Simulation summary

r²SCAN predicts that TiTa3C2 (P21/c) (partner: sapphire(0001)) has a work of adhesion to sapphire(0001) by r2SCAN of 2.47 J/m², a wetting ratio with sapphire(0001) by r2SCAN of 0.36 and an energy of the interface with sapphire(0001) by r2SCAN of 2.85 J/m². r²SCAN predicts that YRu4Si2 (P42/mnm) (partner: sapphire(0001), face: (1 0 0)) has a work of adhesion to sapphire(0001) by r2SCAN of 2.05 J/m² and a wetting ratio with sapphire(0001) by r2SCAN of 0.39. r²SCAN predicts that Ti2Ge (P-62m) has a work of adhesion to sapphire(0001) by r2SCAN of 1.26 J/m². r²SCAN gives monoclinic HfTa₃Ni₃Al₅ (Cm, monoclinic) a work of adhesion to sapphire(0001) by r2SCAN of 1.44 J/m² and a wetting ratio with sapphire(0001) by r2SCAN of 0.33.